Calculated properties

| Formula | Symmetry | System | Theory | Remark | Result |
|---|---|---|---|---|---|
| the reaction Ru(cymene)(tmm)* + O* → Ru(cymene)* + CH2C(CH2)CH2O* on Ru(0001) precovered with 7.5 O per nm² | - | 1.59 nm² cell, cymene: p-cymene, tmm: trimethylenemethane | harmonic transition-state theory on optB88-vdW//rev-vdW-DF2 | the same calculation in rev-vdW-DF2 missed its lab check on clean surfaces' barriers; only an estimate, as no saddle converged; may be too fast, as any rise to the separated fragments isn't counted | log10 k_fwd (s⁻¹ per site, unit coverages) at 200 °C 6.0; log10 k_fwd (s⁻¹ per site, unit coverages) at 300 °C 7.2; log10 k_fwd (s⁻¹ per site, unit coverages) at 400 °C 8.0 |
| the gas-phase ligand exchange Pt(MeCp)(CH3)3 + Al(CH3)3 → Pt(CH3)4 + Al(MeCp)(CH3)2 | - | - | ωB97X-D3(BJ) | - | length of the new platinum–carbon bond in the first reaction product 2.10 Å; Pt–C Mayer bond order in the first product (new bond) 0.80; net atomic charge of Pt in the first product by Hirshfeld partitioning 0.54 e; length of the newly formed Al–C bond in the second product 2.25 Å; Al–C Mayer bond order in the second product (new bond) 1.84; Hirshfeld charge at the Al center of the second product 0.49 e |
| electron-impact fragmentation of C₂HF gas into the cation C₂F⁺ and the atomic anion H⁻ | - | parent molecule: fluoroacetylene | CCSD(T)//ωB97X-D3(BJ) | not checked against measurements | thermochemical threshold at 0 K 16.23 eV |
| amorphous multicomponent oxide with In, Ga and Zn cations in a mole ratio of 1:2:1 | - | O atom (neighbours Ga at 1.92 Å (which has 4 O), Zn at 1.99 Å (4 O), Ga at 2.06 Å (3 O), In at 2.39 Å (6 O); 3.6 Å from the defect) at an O vacancy (charge 0; the missing O was bonded to 3 Ga; nearest metals Ga at 1.6 Å, Ga at 1.8 Å, Ga at 2.4 Å, Zn at 2.7 Å and Ga at 3.5 Å), spectrum broadened by 1 eV, photon energies calibrated using the experimental ZnO peak | r2SCAN with a full core hole | such values missed their lab check; a learned potential made the glass | O K-edge absorption onset at a cross section of 0.25 Mb 532.70 eV; intensity-weighted mean energy of the O K-edge absorption (528–548 eV) 538.01 eV; O K-edge NEXAFS peak position (1st of 2) 534.3 eV; O K-edge NEXAFS peak energy (2nd peak out of 2) 537.4 eV |
| CO₂(a) → CO(a) + O(a) on the Al-terminated (110) face of Al₃Ti | - | - | harmonic transition-state theory on optB88-vdW//rev-vdW-DF2 | the same calculation in rev-vdW-DF2 missed its lab check on barriers | base-10 logarithm of the forward reaction rate constant in s⁻¹ at 200 °C 12.8; base-10 logarithm of the forward reaction rate constant in s⁻¹ at 300 °C 12.9; base-10 logarithm of the forward reaction rate constant in s⁻¹ at 400 °C 13.0; log10 of the backward rate constant in site⁻¹ s⁻¹ at 300 °C and unit coverages -2.1; base-10 logarithm of the reactive sticking coefficient at 300 °C 0.0 |
| HCHO(ads) on Si-terminated MoSi₂(112), tetragonal phase | - | - | RPBE//rev-vdW-DF2 | the same calculation in rev-vdW-DF2 missed its lab check | energy of adsorption (negative = exothermic) -1.19 eV; reaction energy to form it from the gases CH₄, H₂O and H₂ 1.18 eV |
| bare (100) face of TiN | - | reaction MoF6 → MoF5* + F* at a full inhibitor layer of acetylacetone (enol) (bound by Hacac → C5H7O2* + ½ H2; 3.4 per nm²), 1.78 nm² supercell | optB88-vdW//r2SCAN+rVV10 | not checked against measurements; the top may be a constrained point on the way into the layer | ΔETS (vs. separated reactants) -0.37 eV; transition-state destabilization by the inhibitor (positive if raised), inhibited minus uninhibited surface at their respective best sites 3.59 eV |
| wurtzite AlN with Ca on 16.7% of the cation sites and Ti on 16.7% of the cation sites | - | stress-free, one quasi-random Al32Ca8Ti8N48 cell, single domain | r2SCAN+rVV10 | this method missed its lab check | piezoelectric strain constant d33 10.0 pm/V; piezoelectric strain constant d31 -4.1 pm/V; piezoelectric strain constant d15 -3.4 pm/V; piezoelectric strain coefficient d33,f of a laterally clamped film, along c 6.12 pm/V |
| reaction FeF₂(CO)₃(g) + e⁻ → FeF(CO)₃⁻(g) + F(g) | - | - | r2SCAN-D4//ωB97X-D3(BJ) | not checked against measurements | thermochemical threshold at 0 K 0.35 eV |
| Ir1 Si1 | Pnma | freestanding nanowire (growth direction [001], diameter 0.42 nm), Ir₃Si₃ per period, 6 atoms in total | r²SCAN | partly reconstructed from the ideal cut; magnetic here, unlike the bulk, perhaps spuriously | smeared DOS at EF (Fermi level inside the gap) 0.0043 states/(eV atom) |
| bare amorphous InGaZnO4 | - | C atom (in C5H5Mg; bonded to H and 2 C, and to Zn of the surface) of reacted MgCp2 (split into C5H5Mg (on O and Zn) and C5H5 (on In)), coverage 0.86 per nm² | HSE06 ΔSCF on r2SCAN+rVV10 geometries | its lab check passed, but had no case like this; one small patch, and a learned potential made the glass; other products may be lower | carbon 1s ionisation energy referred to the adsorbate-free surface's vacuum level after calibration against a single measured line 290.01 eV |
| the reaction CH3NHCH* → CH3NHC* + H* on Rh(111) | - | - | r2SCAN+rVV10//rev-vdW-DF2 | not checked against measurements; the slab's lower magnetic state isn't used | surface reaction energy ΔE, each adsorbate in its own cell -0.51 eV |
| amorphous SiO₂ with 4.1 OH/nm² | - | reaction [C2F3O2]* + Ru(tmm)(CO)3 → [C2F3O2]Ru(tmm)(CO)2* + CO (Ru(tmm)(CO)3 = tricarbonyl(trimethylenemethane)ruthenium) at a full inhibitor layer of CF3COOH (bound by CF3COOH + OH* → C2O2F3* + H2O; 3.4 per nm²), surface cell area 1.45 nm², p = 10 Pa | transition-state theory on optB88-vdW//r2SCAN+rVV10 | not checked against measurements; one patch of a glass that a learned potential made; the slab has a lower form; with estimated vibrations | Arrhenius activation energy for desorption of the gaseous product at 250 °C 0.44 eV; decadic logarithm of the rate constant for release of the gaseous product from the surface in s⁻¹ at 250 °C 10.9 |
| hydrogenated amorphous SiC with 42 atomic percent hydrogen (simulated as Si₄₀C₄₄H₆₀) | - | reaction Si-H + H2 → Si-H + H2 of one molecule with one Si-H bond, arithmetic mean across 3 typical bonds | rev-vdW-DF2 on r2SCAN+rVV10 geometries | barely checked against measurements; the glass is a bond-switching model; probably about 0.2 eV too low, to judge by coupled cluster on molecules | ETS (vs. free gas + empty glass) 2.69 eV; barrier to reaction from the molecule's energetically most favourable state beside the bond 2.52 eV |
| the reaction CH3Cl* → CH3* + Cl* on Co/Si-terminated CoSi2(110) | - | - | harmonic transition-state theory on optB88-vdW//rev-vdW-DF2 | the same calculation in rev-vdW-DF2 missed its lab check on barriers | base-10 logarithm of the forward reaction rate constant in s⁻¹ at 200 °C 2.4; base-10 logarithm of the forward reaction rate constant in s⁻¹ at 300 °C 4.3; base-10 logarithm of the forward reaction rate constant in s⁻¹ at 400 °C 5.6; log10 of the backward rate constant in site⁻¹ s⁻¹ at 300 °C and unit coverages -6.0; base-10 logarithm of the reactive sticking coefficient at 300 °C -6.1 |
| oxygen vacancy (V_O) in amorphous indium gallium zinc oxide with In:Ga:Zn = 5:1:6 | - | mean over samples, Fermi level at the conduction band minimum, against ½O₂ | HSE06 (relaxed in HSE06) | a learned potential made the glass; not checked against measurements | sum of the lowest formation energy and the long-range migration barrier, charge +2 3.00 eV |
| amorphous In-Ga-Zn oxide (In:Ga:Zn = 1:3:2) | - | Ga atom (with a share of the trapped electrons; neighbours O at 1.85, 2.01 and 2.08 Å; nearest metal Zn at 2.57 Å; 1.59 Å from the defect) at an O vacancy holding one H (charge -1; as H on metal; the missing O was bonded to 1 In, 1 Ga and 1 Zn; nearest metals Zn at 1.5 Å, Ga at 1.6 Å, In at 2.4 Å, Ga at 3.1 Å and Zn at 3.3 Å) | r²SCAN | a learned potential made the glass; the structure isn't a minimum in HSE06; metals trap two of the electrons, and in HSE06 such forms are almost never as stable as charge +1 | additional s electron count in the atom's sphere compared with its defect-free value 0.16 |
| originally bare rutile-type TiO₂(110) slab with 1.7 O nm⁻² removed and 2 Br added in place of each | - | reaction O(surface) + 2 HBr(g) → 2 Br(surface) + H2O(g), 1.15 nm² surface cell | (RPA+rSE)@PBEsol//r2SCAN+rVV10 | not checked against measurements; a rebuilt layer, which a real surface needn't reach; rSE may overbind here; sensitive to the slab's thickness | mean reaction energy between zero coverage and this coverage -1.46 eV |
| unsupported 6-cation-layer ZrO₂ (100) slab cleaved from the monoclinic P21/c phase | - | 28 Å² surface cell, 4 H₂O added to each of the top and bottom faces | r2SCAN+rVV10 | not checked against measurements; some molecules are loosely bound and turn easily; sensitive to the arrangement of H | avg. O bond length (O CN = 4, higher-E_vac side) 2.19 Å; mean QTAIM charge of O coordinated by 4 cations at the surface with the higher vacuum level -1.36 e; average cation–OH bond length for OH coordinated to 1 cation on the higher-vacuum-level face 2.03 Å; mean Bader charge on OH coordinated to 1 cation on the higher-vacuum-level side -0.66 e; mean bond distance of OH bridging 2 cations on the side with the higher vacuum level 2.14 Å; average net Bader charge of OH with 2 cation neighbors at the higher-vacuum-level surface -0.67 e |
| H-free amorphous silicon oxycarbide with 9 at.% C (Si₄₂C₁₀O₆₄ model) | - | reaction Si-C + HF → Si-F + H-C of one molecule with one Si-C bond, at a representative 1.89 Å Si–C bond, with the attacked Si coordinated by 2 O and 2 C, and the leaving C by 4 Si at 82°, 112° and 120° to that bond | transition-state theory on r2SCAN+rVV10 | not checked against measurements; the glass is a bond-switching model; no tunnelling or back reaction | log10 of the pre-exponential factor in s⁻¹ at 900 °C, including the zero-point contribution 12.0 |
| monoclinic HfO2 | P21/c | C on O's site, on the O site with 3 Hf neighbours at a mean 2.08 Å, net spin 0 μB at charge +2 and 1 μB at charge +1, in a metastable form at charge +2 | DD-r2SCAN | one charge is never the lowest (negative U); the spin is unsure; a lower electronic state was found; the host also self-traps holes; such barriers missed their lab check, and real ones can be far lower | classical barrier to hole trapping by the defect in charge state +1, from configuration-coordinate curves 0.67 eV; Marcus-theory energy barrier to hole capture, initial charge +1 0.63 eV |
| CH₃CC* on Mo(110) | - | - | rev-vdW-DF2 | - | shortest C–Mo bond length between adsorbate and surface 2.02 Å; max. C-C bond length (adsorbate) 1.51 Å; C-H bond length of the adsorbed species 1.10 Å |
| amorphous Al2O3 with 7.2 OH per nm², carrying the product of Mo(cht)(CO)3 → Mo(cht)(CO)2* + CO | - | reaction Mo(cht)(CO)2* + H2 → Mo(cht)(CO)(H2)* + CO, surface cell area 1.11 nm², p = 10 Pa | transition-state theory on optB88-vdW//r2SCAN+rVV10 | not checked against measurements; one patch of a glass that a learned potential made; the ligand could probably leave far faster unaided; the slab has a lower form | log10 of the net rate per site in s⁻¹ at 150 °C, for this reaction in the absence of competing ones -15.6; log10 of the net rate per site in s⁻¹ at 250 °C, for this reaction in the absence of competing ones -11.6; log10 of the net rate per site in s⁻¹ at 350 °C, for this reaction in the absence of competing ones -8.9; log10 of the net rate per site in s⁻¹ at 450 °C, for this reaction in the absence of competing ones -6.9 |
| gaseous CH3CHF | - | name: 1-fluoroethyl radical | ωB97X-D3(BJ) | - | E_ZPE 1.468 eV; lowest normal-mode frequency (harmonic) 202 cm-1; harmonic wavenumber of the highest-frequency mode 3200 cm-1 |
| supported Al_5 cluster on a single layer of WS₂ | - | energetically best mounded or standing shape | r2SCAN+rVV10 | - | shortest intracluster Al–Al distance 2.52 Å; minimum distance to surface S atoms 2.43 Å; net Bader charge of the cluster 1.12 e; net spin magnetization of the cluster by Hirshfeld partitioning 0.4 Bohr magnetons; cluster–substrate binding energy excluding the relaxation of the detached cluster (positive = bound) 1.56 eV |
| amorphous In-Ga-O with In:Ga = 2:1 | - | In atom (bonded to 5 O at 2.05 to 2.13 Å), quenched structure 2, no defects | HSE06 on r2SCAN geometries | such values missed their lab check, which had only other elements; a learned potential made the glass | C_Q(¹¹⁵In) 265 MHz |
| a regular Al-O bond near the interface of Al2O3 on Al0.25Ga0.75N(0001) | - | 1.6 Å into the amorphous Al2O3 from interface 1, the Ga face, (0001), of Al0.25Ga0.75N against Al2O3, total charge 0, reaction: among the atoms of Al-O + H2O, a step that breaks Ga-O, O-Al, O-Al, Al-O and O-H and forms Ga-O, Al-O, O-H, O-Al, Al-O, Al-O and Al-O | HSE06 | one path at one site in one model; not checked against measurements | reaction energy -0.61 eV |
| gas-phase reaction HN(CH3)2 + cyclo[OSiH2OSiH2OSiH2] → CH3N(CH3)SiH2OSiH2OSiH2OH | - | second reactant: a molecular model of a siloxane ring of three Si; surface modeled: silica | transition-state theory with Eckart tunneling on CCSD(T)//ωB97X-D3(BJ) | not checked against measurements | log10 k_HPL at 100 °C (k in cm³/molecule/s) -26.8; log10 k_HPL at 200 °C (k in cm³/molecule/s) -24.2; log10 k_HPL at 300 °C (k in cm³/molecule/s) -22.4; log10 k_HPL at 400 °C (k in cm³/molecule/s) -21.2 |
| N1 V1 | P6̄m2 | substitutional aluminum on the vanadium site, chemical-potential range limited by precipitation of the pure elements or by vacancies forming spontaneously, without other compounds as competing phases | optB86b-vdW on r2SCAN geometries | not checked against measurements; a structure wasn't relaxed in its final electronic state | defect formation energy of dissolved Al, V-rich chemical potentials, bulk Al reference 2.40 eV; defect formation energy of dissolved Al, N-rich chemical potentials, bulk Al reference -0.34 eV |
| gas-phase reaction Ru(EtCp)(dmpd) → Ru(EtCp) + dmpd | - | dmpd: 2,4-dimethylpentadienyl | r2SCAN+rVV10//PBE0-D3(BJ) | not checked against measurements | ΔrH(298 K) 509.8 kJ mol⁻¹ |
| the aqueous oxidation of the Si-Si bond of Si(OH)3-SiH3 (a cluster model of silicon) by H2O2 | - | 2 further explicit waters, etchant at 1 mol/L, multistep oxidation | PBE0-D3(BJ)/SMD//B3LYP-D4 | this method missed its lab check | G_rel of the reactant complex (RC) at 25 °C, with the infinitely separated reactants set to zero 13.1 kJ mol⁻¹; free energy of intermediate 1 (adduct) at 25 °C with respect to the separated reactants 75.4 kJ mol⁻¹; relative Gibbs energy of the adduct INT2 (25 °C, separated reactants as zero) 56.6 kJ mol⁻¹; Gibbs energy of the third transition state relative to the separated reactants (Si-O forms, Si-Si breaks, O-O breaks and H transfer, 25 °C) 78.2 kJ/mol; Gibbs free energy of the product complex relative to the separated reactants at 25 °C -516.7 kJ mol⁻¹ |
| Si-H bond cleavage in Si(SiH₃)₃-H (Si cluster model) by aqueous H₃PO₄ | - | explicit solvation by 3 extra waters, 1 molar etchant, direct channel, not via an adduct | ωB97M-V/SMD//B3LYP-D4 | this method missed its lab check | gas-phase electronic contribution to the activation free energy at 25 °C 77.6 kJ mol⁻¹; continuum solvation component of the Gibbs free energy barrier at 25 °C 0.6 kJ mol⁻¹; ΔZPE‡ at 25 °C -10.6 kJ mol⁻¹; thermal correction to ΔH‡ at 25 °C (ZPE not included) 2.8 kJ mol⁻¹; entropy term (-TΔS) of the free energy barrier at 25 °C 47.2 kJ mol⁻¹ |